Computed values

## Zn3In2N4 (R-3m)
DFT-r2SCAN results
calculated density: 6.22 g cm⁻³
E_hull (compound itself excluded from the hull): 43 meV atom⁻¹
cohesion energy: 3.17 eV per atom
DOS(EF): 0.01 per eV per atom

## SnCu3Li7Na4Te9 (C2221)
HSEsol results
calculated density: 4.49 g cm⁻³

## MoAsO4 (Cc)
r2SCAN+U results
calculated density: 5.03 g cm⁻³
E_hull (compound itself excluded from the hull): 50 meV atom⁻¹

## ordered Sc0.6In0.4N (R-3m)
DFT-r2SCAN results
calculated density: 6.03 g cm⁻³
E_hull (compound itself excluded from the hull): 154 meV atom⁻¹
cohesion energy: 5.28 eV per atom